Within DFT (r2SCAN), Sr2ScAu3Sn4 (P-4m2, No. 115) is found to have a reflectivity (450 nm) of 45 %, a reflectivity (550 nm) of 47 %, a reflectivity (633 nm) of 50 % and a reflectivity (650 nm) of 52 %.
HfTi2Ir2In3 (Amm2, No. 38) was studied in DFT (r2SCAN), where its reflectivity (450 nm) equals 54 %, its reflectivity (550 nm) equals 54 %, its reflectivity (633 nm) equals 59 % and its reflectivity (650 nm) equals 60 %.
Mg2Ag3Au4 (C2/m) was studied in DFT (r2SCAN), where its reflectivity (450 nm) equals 66 %, its reflectivity (550 nm) equals 78 %, its reflectivity (633 nm) equals 86 % and its reflectivity (650 nm) equals 87 %.
Within DFT (r2SCAN), TiIr2Pt (P4/mmm) is found to have a reflectivity (450 nm) of 66 %, a reflectivity (550 nm) of 64 %, a reflectivity (633 nm) of 64 % and a reflectivity (650 nm) of 63 %.
NaLi5Sn4 (R3m, No. 160) was studied in DFT (r2SCAN), where its reflectivity (450 nm) equals 47 %, its reflectivity (550 nm) equals 43 %, its reflectivity (633 nm) equals 39 % and its reflectivity (650 nm) equals 39 %.
Within DFT (r2SCAN), ScPd5Zn2 (I4/mmm, No. 139) is found to have a reflectivity (450 nm) of 61 %, a reflectivity (550 nm) of 53 %, a reflectivity (633 nm) of 52 % and a reflectivity (650 nm) of 53 %.
Within DFT (r2SCAN), Mg4Pt3Au (P4/mmm, No. 123) is found to have a reflectivity (450 nm) of 67 %, a reflectivity (550 nm) of 69 %, a reflectivity (633 nm) of 70 % and a reflectivity (650 nm) of 70 %.
Within DFT (r2SCAN), Cu15Zn4Si (P4/mmm) is found to have a reflectivity (450 nm) of 49 %, a reflectivity (550 nm) of 68 %, a reflectivity (633 nm) of 83 % and a reflectivity (650 nm) of 86 %.
Rh4AgIn5 (P4/mmm, No. 123) was studied in DFT (r2SCAN), where its reflectivity (450 nm) equals 47 %, its reflectivity (550 nm) equals 50 %, its reflectivity (633 nm) equals 53 % and its reflectivity (650 nm) equals 54 %.
Within DFT (r2SCAN), Ca3Mg2Au4 (C2/m, No. 12) is found to have a reflectivity (450 nm) of 58 %, a reflectivity (550 nm) of 70 %, a reflectivity (633 nm) of 68 % and a reflectivity (650 nm) of 69 %.
Within DFT (r2SCAN), Ca3Ag9In2 (Immm, No. 71) is found to have a reflectivity (450 nm) of 71 %, a reflectivity (550 nm) of 78 %, a reflectivity (633 nm) of 79 % and a reflectivity (650 nm) of 79 %.
Within DFT (r2SCAN), CaPdGa4 (Cmcm, No. 63) is found to have a reflectivity (450 nm) of 65 %, a reflectivity (550 nm) of 69 %, a reflectivity (633 nm) of 68 % and a reflectivity (650 nm) of 68 %.
Within DFT (r2SCAN), MnRhGa2 (P4/mmm, No. 123) is found to have a reflectivity (450 nm) of 45 %, a reflectivity (550 nm) of 43 %, a reflectivity (633 nm) of 51 % and a reflectivity (650 nm) of 52 %.
Sc3ZrAu4 (R-3m, No. 166) was studied in DFT (r2SCAN), where its reflectivity (450 nm) equals 29 %, its reflectivity (550 nm) equals 32 %, its reflectivity (633 nm) equals 50 % and its reflectivity (650 nm) equals 53 %.
Within DFT (r2SCAN), Mg5Zn24 (I-43m) is found to have a reflectivity (450 nm) of 81 %, a reflectivity (550 nm) of 81 %, a reflectivity (633 nm) of 81 % and a reflectivity (650 nm) of 81 %.
Y2TiGaN (P4/mmm) was studied in DFT (r2SCAN), where its reflectivity (450 nm) equals 49 %, its reflectivity (550 nm) equals 50 %, its reflectivity (633 nm) equals 52 % and its reflectivity (650 nm) equals 53 %.
Within DFT (r2SCAN), CaScAu2Si2 (P-6m2, No. 187) is found to have a reflectivity (450 nm) of 47 %, a reflectivity (550 nm) of 46 %, a reflectivity (633 nm) of 40 % and a reflectivity (650 nm) of 38 %.
Within DFT (r2SCAN), CaAg4Al2 (I4/mmm, No. 139) is found to have a reflectivity (450 nm) of 65 %, a reflectivity (550 nm) of 60 %, a reflectivity (633 nm) of 65 % and a reflectivity (650 nm) of 66 %.
Within DFT (r2SCAN), Y2NiPt (Amm2) is found to have a reflectivity (450 nm) of 53 %, a reflectivity (550 nm) of 56 %, a reflectivity (633 nm) of 55 % and a reflectivity (650 nm) of 56 %.
NbNiRhIn (F-43m) was studied in DFT (r2SCAN), where its reflectivity (450 nm) equals 54 %, its reflectivity (550 nm) equals 48 %, its reflectivity (633 nm) equals 53 % and its reflectivity (650 nm) equals 54 %.
Within DFT (r2SCAN), Hf2IrPd (C2/m, No. 12) is found to have a reflectivity (450 nm) of 47 %, a reflectivity (550 nm) of 51 %, a reflectivity (633 nm) of 51 % and a reflectivity (650 nm) of 51 %.
Within DFT (r2SCAN), Sr3Au2In9 (Immm) is found to have a reflectivity (450 nm) of 65 %, a reflectivity (550 nm) of 64 %, a reflectivity (633 nm) of 65 % and a reflectivity (650 nm) of 65 %.
Within DFT (r2SCAN), CoSi4 (I4/mmm) is found to have a reflectivity (450 nm) of 48 %, a reflectivity (550 nm) of 52 %, a reflectivity (633 nm) of 57 % and a reflectivity (650 nm) of 58 %.
Ti4CoNi (P4/mmm, No. 123) was studied in DFT (r2SCAN), where its reflectivity (450 nm) equals 52 %, its reflectivity (550 nm) equals 57 %, its reflectivity (633 nm) equals 56 % and its reflectivity (650 nm) equals 56 %.
Within DFT (r2SCAN), La2Ag3 (Fdd2, No. 43) is found to have a reflectivity (450 nm) of 55 %, a reflectivity (550 nm) of 61 %, a reflectivity (633 nm) of 66 % and a reflectivity (650 nm) of 67 %.
Within r2SCAN+rVV10, Ba3Zn2Sb4 (C2/m) is found to have a reflectivity (450 nm) of 43 %, a reflectivity (550 nm) of 44 %, a reflectivity (633 nm) of 41 % and a reflectivity (650 nm) of 40 %.
HfPd4Pt4 (I4/mmm, No. 139) was studied in DFT (r2SCAN), where its reflectivity (450 nm) equals 55 %, its reflectivity (550 nm) equals 58 %, its reflectivity (633 nm) equals 61 % and its reflectivity (650 nm) equals 61 %.
Y4Zn3Sn (R-3m, No. 166) was studied in DFT (r2SCAN), where its reflectivity (450 nm) equals 52 %, its reflectivity (550 nm) equals 53 %, its reflectivity (633 nm) equals 56 % and its reflectivity (650 nm) equals 55 %.
NiRh3Ga2 (P4/mmm) was studied in DFT (r2SCAN), where its reflectivity (450 nm) equals 58 %, its reflectivity (550 nm) equals 59 %, its reflectivity (633 nm) equals 62 % and its reflectivity (650 nm) equals 62 %.
Within DFT (r2SCAN), YRu2GeP (I4mm, No. 107) is found to have a reflectivity (450 nm) of 38 %, a reflectivity (550 nm) of 44 %, a reflectivity (633 nm) of 44 % and a reflectivity (650 nm) of 44 %.
TiCu5 (Cmmm, No. 65) was studied in DFT (r2SCAN), where its reflectivity (450 nm) equals 60 %, its reflectivity (550 nm) equals 51 %, its reflectivity (633 nm) equals 49 % and its reflectivity (650 nm) equals 49 %.
Within DFT (r2SCAN), In7Sn5 (Pmm2, No. 25) is found to have a reflectivity (450 nm) of 88 %, a reflectivity (550 nm) of 88 %, a reflectivity (633 nm) of 87 % and a reflectivity (650 nm) of 87 %.